DFT results

Calculations on the Ta(HBr)(NH2)Br2 adsorbate on an ε-TaN(10-11) slab with N termination with rev-vdW-DF2 (remark: some starts fell apart, so it may be short-lived) yield a shortest Ta-N distance (adsorbate Ta, surface N) of 2.17 Å, a minimum Ta-Ta bond length between adsorbate and surface of 2.81 Å, a shortest Br-Ta distance (adsorbate Br, surface Ta) of 2.68 Å, a shortest N-Ta distance (adsorbate N, surface Ta) of 2.20 Å, a longest Ta-Br bond length in the adsorbate of 2.74 Å and a Br–H bond length in the adsorbate of 1.47 Å.